First-principles data

- InAl2P2Sb (I-4m2), (100) surface plane, 4.1 Å thick: DFT-HSE06 calculated smallest direct gap 2.151 eV